DFT results

According to DFT (PBEsol), the NiNbO4 (001) surface in #13 (9.9-Å-thick slab) has a largest spin moment on one atom of 0.712 μB. At the hybrid DFT (HSE06) level, EuPbTe2 in R-3m shows a largest spin moment on one atom of 6.729 μB.